DFT results

DyLuCu2O2Se2 in #99 was studied in DFT (r2SCAN), where its electron eff. mass (ab plane) equals 0.22 m_e and its electron effective mass along c equals 0.38 m_e.

Within DFT (r2SCAN), Cs2LaGdO4 in #164 is found to have an electron eff. mass (ab plane) of 0.48 m_e and an electron effective mass along c of 0.97 m_e.

Na2BeGeO4 in P21/c was studied in DFT (r2SCAN), where its electron effective mass at 26° from the normal to the bc plane equals 0.48 m_e and its electron effective mass perpendicular to that direction equals 0.44 m_e.

Within DFT (r2SCAN), KPd2O3 in #166 is found to have an electron eff. mass (ab plane) of 2.8 m_e and an electron effective mass along c of 42 m_e.